DFT results

Sn3ZnPd4La4 in #6 was studied in rev-vdW-DF2 (remark: doubtful: it includes the strain energy of another functional's geometry), where its LaPdZn–LaPdSn mixing energy (Pnma endmembers as reference) equals 14.96 meV atom⁻¹.